First-principles data

Formula; Symmetry; Theory; Wavelength of the reflectance dip [nm]; dip reflectance [%]
Ba3Ag2Al4; C2/m; r²SCAN; 540; 45
Mg2GaAs; R-3m; r²SCAN; 610; 34
Sc4SnGeC; Cmcm; r²SCAN; 410; 40
MgAl2; I41/amd; r²SCAN; 740; 82
ScCu2; I4/mmm; r²SCAN; 710; 43
ScPd7; Fm-3m; r²SCAN; 530; 55
Cu8As2P; Immm; r²SCAN; 430; 41
SrGa3Al4; P4/mmm; r²SCAN; 540; 60
La2Zn3Ga4Al; P-4m2; r²SCAN; 740; 55
MgNi2Ga2; P-3m1; r²SCAN; 520; 33
BaSrIn2; P4/mmm; r²SCAN; 630; 55
Y5ScIr6; Cmmm; r²SCAN; 430; 30
Sc4IrAg3; R-3m; r²SCAN; 450; 32
Y5BiTe4; Immm; r2SCAN+rVV10; 640; 17
BaLaPd2; P21/m; r²SCAN; 470; 40
YIn2; Imma; r²SCAN; 740; 50
HfZr3P4; Pm-3m; r²SCAN; 580; 34
AuZn3; P63/mmc; r²SCAN; 720; 41
YHfPd4Al2; P-6m2; r²SCAN; 540; 30
Ti2Pd2Pt5; C2/m; r²SCAN; 660; 58
Zr2Rh4Pt2B; I4/mmm; r²SCAN; 560; 50
AgMn2S4; Fd-3m; r²SCAN; 590; 26
Ba4Ag2O; I4/mmm; r²SCAN; 500; 20
Mg3PdAg; Cmcm; r²SCAN; 580; 63
Sc3Ru3As2P; P-62m; r²SCAN; 560; 45
Ba2RhPtN; P4/mmm; r2SCAN+rVV10; 410; 43
La2MgCoSn; P4/mmm; r²SCAN; 500; 45
Sr4ZnGa3; Imm2; r²SCAN; 480; 43
LaMgAg; P-6m2; r²SCAN; 450; 49
Sc4CuAu3; R-3m; r²SCAN; 500; 25
Ca2RhAg; Fm-3m; r²SCAN; 650; 63
Co2ZnC; R-3m; r²SCAN; 410; 42